Ba3SrTi4O10 (I4/mmm) was studied in MACE-MPA-0 (machine-learned potential), where its bulk modulus equals 114 GPa.

Within DFT (PBEsol), the U-Co-Ga compound UCoGa (#189) is found to have a bulk modulus of 152 GPa.

Within MACE-MPA-0 (machine-learned potential), FeNi4Cu3 (P4/mmm) is found to have a bulk modulus of 156 GPa.

Within DFT (PBEsol), IrPt4Al5 (P4/mmm) is found to have a bulk modulus of 210 GPa.

LiBa2AuAs2 (lithium barium gold arsenide) (#187) was studied in PET-OMAD-S (machine-learned potential), where its bulk modulus equals 46 GPa.

Y6Al3O2 (I4/mmm) (on the lattice of Y6In3O2) was studied in DFT (PBEsol), where its bulk modulus equals 58 GPa.

Within PET-OMat-S (machine-learned potential), MgCeRu2P2 (magnesium cerium ruthenium phosphide) (#164) is found to have a bulk modulus of 130 GPa.

Within DFT (r2SCAN), Sr2RuPt3Si4 (strontium ruthenium platinum silicide) (#115) is found to have a bulk modulus of 126 GPa.